1. ordered Mg0.2Cd0.8Se (R3m): r²SCAN and r²SCAN+rVV10 static ε_r 9.1